First-principles data

## Ca5Bi3 [P63/mcm], neutral Bi vacancy, 32-atom simulation cell
DFT (PBEsol) results
density of states within about 0.4 eV of the Fermi level: 0.400 states/eV per atom

## Hf2ZrN [Pnna]
BEEF-vdW results
remark: doubtful: it includes the strain energy of another functional's geometry
energy of formation: -0.9 eV/atom

## vanadium monoxide (VO) [P4/nmm], (001) surface plane, thickness t = 13.4 Å
HSE06 hybrid DFT results
computed band gap: 0.0 eV

## GdS2 [P21/c], (001) surface, 15.5 Å film
HISS results
ionization energy: 5.7 eV

## CuGa5O8 [F-43m]
WC results
density of states within about 0.4 eV of the Fermi level: 0.482 states/eV per atom
spin polarisation near the Fermi level: -6.03 %
largest spin moment on one atom: 0.053 μB

## Sc6Se5S [C2/m]
DFT (PBEsol) results
density of states within about 0.4 eV of the Fermi level: 0.388 states/eV per atom
shear modulus (Hill average): 50.18 GPa
Young's modulus (Hill average): 126.6 GPa
Poisson's ratio (Hill average): 0.262
longitudinal speed of sound in a polycrystal: 5.582 km/s
transverse speed of sound in a polycrystal: 3.170 km/s

## La2GeMoO8 [I-4], Al substitutional on Ge, 1 out of 5
RS-DDH results
computed widest gap near the Fermi level: 2.808 eV
computed gap between filled and empty levels: 1.268 eV
net spin moment of the cell: 1 μB
largest spin moment on one atom: 0.220 μB

## MnCoPt2Ni2 [P2/m]
HSE06 hybrid DFT results
density of states within about 0.2 eV of the Fermi level: 0.243 states/eV per atom
spin polarisation near the Fermi level: -22.21 %
largest spin moment on one atom: 4.034 μB

## Ti2WNi [P4/mmm], (110) surface, 8.8 Å film
DFT-LDA results
density of states within about 0.2 eV of the Fermi level: 1.240 states/eV per atom

## Ta8Co [I4/mmm], (110) surface, 13.5 Å film
r2SCAN+rVV10 results
work function: 5.0 eV

## BaAu2Ga2 [P4/nmm], In substituting for Ga (4-fold site), 1 in 16
optB88-vdW results
density of states within about 0.4 eV of the Fermi level: 0.537 states/eV per atom

## CrCo7 [Fm-3m], Mo substitutional on Cr, 1 out of 4
DFT (PBEsol) results
remark: doubtful
substitution energy: 0.1 eV

## YNi2Zn4, (100)-oriented film, film thickness ~10 Å, plane indexed on the ordered lattice
HISS results
work function: 4.0 eV

## SnSiGe2 [P-3m1]
r2SCAN meta-GGA results
density of states within about 0.2 eV of the Fermi level: 0.029 states/eV per atom

## Zr4RhGa [I422], (100) surface plane, thickness t = 9.9 Å
r2SCAN+D3(BJ)+SOC results
work function: 3.3 eV

## molybdenum(VI) oxide-II, Y substitutional on Mo, 1 out of 8
HSE06 hybrid DFT results
remark: doubtful: it includes the strain energy of another functional's geometry
substitution energy: 1.9 eV

## SrCa3Zn2 [P4mm], Cu substituting for Zn (next to 4 Ca and 4 Sr), 1 in 8
r2SCAN+D3(BJ)-ATM+SOC results
substitution energy: 0.6 eV

## Y3AuAl3Ge2 [P-62m], (10-10) surface, 12.1 Å film
r2SCAN meta-GGA results
work function: 2.9 eV

## ScZrS [P4/nmm], (100) surface plane, thickness t = 7.2 Å
HSE06 hybrid DFT results
work function: 3.2 eV

## MnFe2Ni3 [C2/m], (100) surface plane, thickness t = 7.4 Å
r2SCAN meta-GGA results
net moment: 2.1 μB/atom

## ScInGa2N4 [C2/m], (010) surface plane, thickness t = 4.7 Å
PET-OMAD-S (machine-learned potential) results
surface energy: 2.1 J/m2

## Pd2GeO6, neutral O vacancy (next to 1 Ge and 2 Pd) in a sheet, 27-atom host supercell, chemical potentials taken from the elemental phases
MACE-MPA-0 (machine-learned potential) results
defect formation energy: 2.0 eV

## ScPd2In2 [P-3m1], (0001) surface plane, thickness t = 10.9 Å
MS-PBEl results
density of states within about 0.2 eV of the Fermi level: 0.315 states/eV per atom

## WPtAu [P4/nmm], (100) surface plane, thickness t = 6.9 Å
DFT (PBEsol) results
surface energy: 2.5 J/m2